First-principles data

Calculations on BaMgO2 in P4/nmm with HSE yield a calculated band gap Eg of 4.2 eV.